Simulation summary

PBEsol+DMFT run on 1T-vanadium diselenide in P3̄m1, no. 164, antimony on the vanadium site, 1 in 9 finished: largest persistent d-electron local moment in the paramagnet = 0.713 Bohr magnetons, largest instantaneous d-shell magnetic moment = 2.029 Bohr magnetons
PBEsol+DMFT run on PdTl₂ in I4/mcm, no. 140 finished: largest persistent d-electron local moment in the paramagnet = 0.016 Bohr magnetons, largest instantaneous d-shell magnetic moment = 0.672 Bohr magnetons, ratio of the quasiparticle effective mass to the band mass = 1.008
PBEsol+DMFT run on (112̄0) MgNi₄P₂ surface in R3̄m, no. 166, 3.8 Å film finished: largest persistent d-electron local moment in the paramagnet = 0.089 Bohr magnetons, largest instantaneous d-shell magnetic moment = 0.978 Bohr magnetons, ratio of the quasiparticle effective mass to the band mass = 1.372
PBEsol+DMFT run on Tb₂NiAs₂ in P6₃/mmc, no. 194, phosphorus on the arsenic site (3-fold site), 1 in 12 finished: largest persistent d-electron local moment in the paramagnet = 0.032 Bohr magnetons, largest instantaneous d-shell magnetic moment = 0.969 Bohr magnetons
PBEsol+DMFT run on Ru₂PtGa₃ in P4/mmm, no. 123 finished: largest persistent d-electron local moment in the paramagnet = 0.047 Bohr magnetons, largest instantaneous d-shell magnetic moment = 1.434 Bohr magnetons
PBEsol+DMFT run on MoRu₄Ni₃ in Pmm2, no. 25 finished: largest persistent d-electron local moment in the paramagnet = 0.205 Bohr magnetons, largest instantaneous d-shell magnetic moment = 1.757 Bohr magnetons
PBEsol+DMFT run on NiAgZn₄ in C2/m, no. 12 finished: largest persistent d-electron local moment in the paramagnet = 0.049 Bohr magnetons, largest instantaneous d-shell magnetic moment = 0.862 Bohr magnetons, ratio of the quasiparticle effective mass to the band mass = 1.106
PBEsol+DMFT run on Pd2Se3 in Cmcm, sheet, 1 layer finished: largest persistent d-electron local moment in the paramagnet = 0.000 Bohr magnetons, largest instantaneous d-shell magnetic moment = 0.809 Bohr magnetons
PBEsol+DMFT run on MnRh₂Ga in Fm3̄m, no. 225, nickel on the manganese site, 25% Ni finished: largest persistent d-electron local moment in the paramagnet = 3.885 Bohr magnetons, largest instantaneous d-shell magnetic moment = 4.005 Bohr magnetons
PBEsol+DMFT run on Ti3Co2Cu in P-3m1 finished: largest persistent d-electron local moment in the paramagnet = 0.419 Bohr magnetons, largest instantaneous d-shell magnetic moment = 1.647 Bohr magnetons, ratio of the quasiparticle effective mass to the band mass = 1.499
PBEsol+DMFT run on Y₂Co₃Al in R3̄m, no. 166 finished: largest persistent d-electron local moment in the paramagnet = 0.227 Bohr magnetons, largest instantaneous d-shell magnetic moment = 1.438 Bohr magnetons, ratio of the quasiparticle effective mass to the band mass = 1.424
PBEsol+DMFT run on (112̄0) Ni₃CuAl₃ surface in R3m, no. 160, 4.0 Å film finished: largest persistent d-electron local moment in the paramagnet = 0.584 Bohr magnetons, largest instantaneous d-shell magnetic moment = 1.024 Bohr magnetons, ratio of the quasiparticle effective mass to the band mass = 2.275